- rhombohedral LiPb(11-20)/rhombohedral GeTe(11-20): r2SCAN+rVV10 with HSE06 band edges (remark: this method failed a lab check: a barrier's change between two metals on one substrate) hole barrier 0.21 eV
- epitaxial BaTiO3/Ge(001) insulator-semiconductor interface, with 0 added O atoms: r2SCAN with HSE06 band edges (remark: this method failed its lab check) hole barrier 2.82 eV, photoemission threshold 0.81 eV